Computed values

ZnTi4B6 in P-6m2, #187
functional: r2SCAN meta-GGA
volume: 10.1 Å³ per atom

MoWF6 in R-3, #148, temperature: 300
functional: r2SCAN+U+rVV10
remark: without scattering by spins
lattice thermal conductivity in its best direction at 300 K by the Boltzmann equation in r2SCAN+U: 8.48 W/(m K)
mean lattice thermal conductivity with one isotope of each element at 300 K by the Boltzmann equation in r2SCAN+U: 6.36 W/(m K)
lattice thermal conductivity along a at 300 K by the Boltzmann equation in r2SCAN+U: 5.28 W/(m K)
lattice thermal conductivity along b at 300 K by the Boltzmann equation in r2SCAN+U: 5.28 W/(m K)
lattice thermal conductivity along c at 300 K by the Boltzmann equation in r2SCAN+U: 8.48 W/(m K)

BeIrSbS2 in Pca21
functional: r2SCAN+rVV10
volume: 17.0 Å³ per atom

Na4LiAgAl2F12 in R3
functional: r2SCAN, for one domain at 0 K
size of the longitudinal piezoelectric coefficient d along c: 25.8 pC/N

Sc2AsTe in P63/mmc, #194
functional: r2SCAN meta-GGA
energy of formation: -1.55 eV per atom

ReWTa2 in P4/nmm, #129
functional: r2SCAN meta-GGA
energy of formation: -0.34 eV per atom

Bi4Hf3CsSb in P3m1, #156
functional: the Boltzmann equation for a metal (on r2SCAN's electron-phonon coupling, with PBEsol's spin-orbit correction)
mean free path of electrons at 300 K in r2SCAN, with any correction for spin-orbit coupling: 3.4 nm
phonon-limited resistivity at 300 K in r2SCAN, with any correction for spin-orbit coupling: 71.52 μΩ cm
resistivity at 300 K of a square wire 8 nm wide in r2SCAN, with any correction for spin-orbit coupling: 57.5 μΩ cm
Drude lifetime of the electrons at 300 K in r2SCAN, with any correction for spin-orbit coupling: 6.0 fs
ratio of the highest to the lowest resistivity by direction: 51.25
phonon-limited resistivity at 300 K along the best direction: 48.14 μΩ cm

Zn2I5Cl(001) in P21/m, #11
functional: r2SCAN meta-GGA
ionization potential: 5.90 eV